Computed values

* Mg in place of one Pt atom 4.6 Å below the Pt(111) surface: r2SCAN+rVV10 on rescaled rev-vdW-DF2 geometries (remark: the same calculation in rev-vdW-DF2 missed its lab check on pure metals) formation energy of substitutional Mg on the Pt site (referenced to the elemental solids) -2.68 eV
* the reaction IrF6* + Si* → IrF5* + SiF* on Ir(111): RPBE//rev-vdW-DF2 activation energy relative to the separately adsorbed reactants 0.75 eV
* the product complex of the gas-phase ligand exchange Rh(acac)(cod) + AlH3 → RhH(cod) + AlH2(acac), singlet; acac: acetylacetonate, cod: 1,5-cyclooctadiene: ωB97X-D3(BJ) Al–O distance (bond formed in the reaction) 1.87 angstrom, Mayer bond order of the Al–O bond formed in the reaction 1.35
* amorphous 1:3:2 indium-gallium-zinc oxide, Zn atom (bonded to 4 O; 3.79 Å from the defect) at an O vacancy (charge 0; the missing O was bonded to 3 In and 1 Ga; nearest metals Ga at 1.7 Å, In at 2.2 Å, In at 2.5 Å, In at 2.6 Å and Zn at 3.1 Å): LAK on r2SCAN geometries (remark: such values missed their lab check; a learned potential made the glass) ⁶⁷Zn quadrupole coupling constant (C_Q) 18.4 MHz
* non-crystalline Si3N4 with 4.3 surface NH2 and 4.3 surface NH per square nanometer, tricarbonyl(trimethylenemethane)ruthenium adsorbed on a full inhibitor layer of CF3COOH (bound by CF3COOH + NH2* → C2O2F3* + NH3; 3.4 per nm²), cell footprint 1.16 nm²: ωB97M-V//r2SCAN+rVV10 (remark: not checked against measurements; one patch of a glass that a learned potential made; the slab has a lower form) molecular adsorption energy (negative if bound) -0.59 eV
* fluorinated β-Ga2O3(010), with 11.6 F per nm², ligand transfer F* + BCl3 → Cl* + BFCl2, which hands Cl to a top Ga atom (originally bonded to 3 F and 2 O; already with 2 Cl in place of as many F), 1.37 nm² cell: r2SCAN+rVV10 (remark: not checked against measurements; the surface is metastable, as it has a lower form) adsorption energy before reaction (negative if bound) -1.14 eV
* amorphous InGaZnO4 (cooled at 3 K/ps), O atom (bonded to 1 In, 1 Ga and 2 Zn at 1.80 to 2.23 Å), defect-free, quenched sample 8: r2SCAN (remark: such values missed their lab check; a learned potential made the glass) C_Q (e²qQ/h) of ¹⁷O -2.64 MHz, ηQ 0.74
* 4H-SiC (P63mc), B on C's site next to interstitial C, 4H polytype, charge 0, spin 1/2, on the quasi-cubic site of C, about Cs symmetry, nucleus: B with 1 C at 1.39 Å and 2 Si at 1.87 to 1.90 Å, part of the defect, 1.39 Å from the atom with the most spin: HSE06 (remark: this charge is never the stable one; in a test radical the isotropic part was over 25% off the all-electron value) boron-11 hyperfine tensor eigenvalue closest to zero -5.82 MHz, principal ¹¹B hyperfine coupling constant with the second-largest absolute value -24.6 MHz, largest-magnitude principal value of the ¹¹B hyperfine tensor -31.4 MHz, core-polarization contribution to the ¹¹B isotropic hyperfine coupling constant -7.59 MHz
* GaN, defect pair of a Si dopant on a Ga site and a missing N atom, M_tot = 1 μ_B at q = +3, M_tot = 0 μ_B at q = +2, metastable state at q = +2: HSE06 (remark: one charge is never the lowest (negative U); the pair isn't bound at some charges; from an extrapolated curve; such barriers missed their lab check, and real ones can be far lower) classical electron capture barrier at charge +3 from the configuration coordinate diagram 0.95 eV
* clean Ru(0001), surface Ru atom (bonded to H and 9 Ru, and to C of the adsorbate; level with the adsorbate-free surface's top heavy atom; one of 2 alike) beside the adsorbed product of the step Et* → CH2=CH2* + H* (earlier: Et is adsorbed alone), θ = 0.99 nm⁻²: r2SCAN ΔSCF on r2SCAN+rVV10 geometries (remark: the product may have lower forms) Ru 3d5/2 binding energy (referenced to the Fermi level, calibrated to one measured line) 279.77 eV, binding energy offset of the ruthenium 3d5/2 photoemission peak from the substrate's own peak -0.22 eV, ΔBE_initial(Ru 3d5/2) vs. substrate peak -0.20 eV, final-state term of ΔEB(Ru 3d5/2) relative to the substrate peak -0.02 eV
* gas-phase reaction CH3C(CH2)NC(CH3)NC(CH3)CH3 → CH3C(CH2)NCNC(CH3)CH3 + CH3: optB88-vdW//PBE0-D3(BJ) (remark: not checked against measurements) ΔHr(T = 298 K) 311.4 kJ mol⁻¹
* Zr3Hg (#223), r²SCAN geometry: r2SCAN mean Fermi velocity vF 4.18 ×10⁵ m/s
* aqueous [InCl2(OH)(H2O)3], octahedral, singlet: ωB97M-V/SMD//B3LYP-D4 with 12 explicit outer waters total outer-water charge (IAO) 0.22 e
* CH2NH/Al3Ta(110) (Al-terminated): detailed balance with unit sticking on RPBE//rev-vdW-DF2 (remark: the same calculation in rev-vdW-DF2 missed its lab check on binding energies) log₁₀ of the desorption rate coefficient in s⁻¹ at 200 °C 10.0, log₁₀ of the desorption rate coefficient in s⁻¹ at 300 °C 11.4, log₁₀ of the desorption rate coefficient in s⁻¹ at 400 °C 12.3
* Br-substituted m-HfO2(-111), initially bare, with 6.9 O per nm² removed and 2 Br added for each, simulation cell with a 1.31 nm² cross-section parallel to the surface: r2SCAN+rVV10 (remark: a rebuilt layer, which a real surface needn't reach; from a provisional projection) initial mean ICOHP of intact Hf–O backbonds, surface Hf later bonded to 2 added Br -4.48 eV, final-state average ICOHP of the unbroken back bonds to O of surface Hf atoms having 2 added Br neighbors -5.04 eV
* aqueous conversion of [Zn(C4H5NO4)(H2O)3] (octahedral, singlet, ligand bound by 1 amine N and 2 carboxyl O) to [Zn(C4H5NO4)(H2O)4] (octahedral, singlet, ligand bound by 1 amine N and 1 carboxyl O), balanced by liquid water; ligand, in any protonation state: iminodiacetate: PBE0-D3(BJ)/SMD//B3LYP-D4 with no outer waters (remark: not checked against measurements) standard Gibbs free energy change at 25 °C 31.7 kJ mol⁻¹